Computed values

formula  space group  system  theory  remark  ionization potential [eV]
Sc<sub>2</sub>SrSe<sub>4</sub>  P2/m, No. 10  (111) facet  r²SCAN+rVV10  -  5.26
Rb<sub>2</sub>TeS<sub>2</sub>  Cmc2<sub>1</sub>, No. 36  (110) facet  r²SCAN+rVV10  -  3.89
CdBi<sub>2</sub>S<sub>4</sub>  R-3m, No. 166  (0001) facet  r²SCAN+D4  -  6.45
V<sub>3</sub>TlO<sub>8</sub>  P2<sub>1</sub>/m, No. 11  (001) facet  DFT (r2SCAN)  -  6.80
trirutile magnesium bismuthate  -  (213) facet  DFT (r2SCAN)  -  6.31
AlGe2As  Pmm2  (010) surface  DFT (r2SCAN)  -  4.76
Cs<sub>6</sub>ZnTl<sub>6</sub>Ge<sub>6</sub>(100) slab  Pa-3, no. 205  -  DFT (r2SCAN)  -  2.22
TlNbSe3  P21/c  (010) surface  r²SCAN+rVV10  -  5.32
Zn<sub>2</sub>Ba<sub>2</sub>BrF<sub>7</sub>  P2<sub>1</sub>/m, No. 11  (001) facet  DFT (r2SCAN)  -  6.39
Ti<sub>2</sub>MnO<sub>6</sub>  Pnnm, No. 58  (310) facet  DFT (r2SCAN)  -  7.11
WAl<sub>6</sub>O<sub>12</sub>  P-1, No. 2  (101) facet  DFT (r2SCAN)  -  8.06
RbPrZnS3  Pnma  (001) surface  r²SCAN+rVV10  4f levels left out  3.85
TiHf<sub>2</sub>O<sub>6</sub>  P4<sub>2</sub>/mnm, No. 136  (110) facet  r²SCAN+U  -  7.74
Ca<sub>2</sub>OCl<sub>2</sub>  P2<sub>1</sub>/c, No. 14  (100) facet  DFT (r2SCAN)  -  6.13
BaCuO2(O2)  P-1  (001) surface  r²SCAN+U  -  4.72
ZnCuLuAs<sub>2</sub>  Pnma, No. 62  (011) facet  DFT (r2SCAN)  -  4.08
CsRbCd3Te4  Ima2  (100) surface  r²SCAN+rVV10  -  3.18
GaZn<sub>2</sub>O<sub>2</sub>N  P6<sub>3</sub>mc, No. 186  (10-10) facet  DFT (r2SCAN)  -  5.21
Cs4AgCdSnSb  Cm  (010) surface  r²SCAN+rVV10  -  1.56
Ag<sub>3</sub>Ge<sub>2</sub>Si<sub>3</sub>P<sub>6</sub>  I-43m, No. 217  (110) facet  DFT (r2SCAN)  -  5.26
LiIrSe2  P-3m1  (0001) surface  r²SCAN+rVV10  -  2.97
yttrium indium oxide  P6<sub>3</sub>cm, No. 185  (11-20) facet  DFT (r2SCAN)  -  5.95
Cd<sub>3</sub>Sb<sub>2</sub>O<sub>8</sub>  C2/c, No. 15  (100) facet  DFT (r2SCAN)  -  7.37
Al<sub>7</sub>Fe<sub>3</sub>N<sub>10</sub>  R3m, No. 160  (11-20) facet  DFT (r2SCAN)  -  4.75